First-principles data

crystal & symmetry & case & theory & result & measured \\
\hline
ZnBeTe2 & I-42d & temperature: 300 & Boltzmann equation in r²SCAN+rVV10 & mean phonon thermal conductivity κph at room temperature calculated using r2SCAN with van der Waals corrections 16.8 W m-1 K-1; lowest principal lattice thermal conductivity at room temperature from the phonon Boltzmann equation with r2SCAN force constants 15.94 W m-1 K-1; κL,max/κL,min at room temperature (r2SCAN, BTE) 1.08; average phonon broadening relative to mode frequency at room temperature from the BTE with the r2SCAN functional 0.51 %; wave-like tunneling fraction of the lattice thermal conductivity at room temperature from the Boltzmann transport equation with r2SCAN 0.85 % & - \\
Hf3SnO8 & P-1 & (1-12) surface & r²SCAN & γ_surf 1.32 J m⁻² & - \\
RbClO4 & Pnma & - & r²SCAN+rVV10 & volumetric mass density 3.20 g/cm3; E_compound − E_competing phases 15 meV per atom; E_coh per atom 3.01 eV per atom & density 3.04 g/cm³ (298 K) \\
LiRhAl3 & Cmcm & - & r²SCAN+rVV10 & width of the energy window where the principal components of Re ε differ in sign 0.00 eV; CIE 1976 a,b chroma 3; L* colour parameter 75; redness (a*) -1; b* component in CIE L*a*b* color space 3; minimum plasma frequency over polarization directions 4.08 eV & - \\
CuBe2GaSe4 & I-42m & - & HSE06 & calculated minimum vertical gap between the valence and conduction bands 2.82 eV; volumetric mass density 4.98 g/cm3; E_compound − E_competing phases 29 meV per atom & - \\
Sc4Se3S & Cmmm & - & r²SCAN & relative width of the superconducting gap distribution on the Fermi surface in r2SCAN, with any spin-orbit coupling correction 76 %; intrinsic London penetration depth from r²SCAN, with any correction for spin-orbit coupling 69 nm; clean-limit coherence length (r2SCAN, with any SOC correction) 205 nm; product λ⟨ω²⟩ of EPC constant and mean square phonon frequency in r2SCAN, with any SOC correction 191 meV²; logarithmic moment ω_log of the Eliashberg spectral function at the r2SCAN level, after any spin-orbit correction 15.3 meV & - \\
Ba2Cr2Ti4O13 & C2/m & - & r²SCAN+U & formation energy -3.15 eV per atom & - \\
HgGa4As4S & R3m & - & r²SCAN & net spin moment 0.00 μB per atom & - \\
Zr3CoSi3 & C2/m & - & r²SCAN & width of the energy window where the principal components of Re ε differ in sign 0.00 eV; CIE 1976 a,b chroma 4; L* colour parameter 75; redness (a*) 2; b* component in CIE L*a*b* color space 4; minimum plasma frequency over polarization directions 1.56 eV & - \\
B20 PtAl & P213 & - & r²SCAN, from the Fermi surface & mean plasma frequency 2.91 eV & - \\
Mo2O4(P2O7) & Pnma & - & r²SCAN+U, of the electrons alone, at long wavelengths & Δn 0.100; n 1.788 & - \\
Cu5V2O10 & P2_1/c & - & r²SCAN+U & largest local moment 0.65 μ_B; magnetization 0.00 T; energy of the lowest non-ferromagnetic order relative to the ferromagnetic state -16 meV per magnetic atom & - \\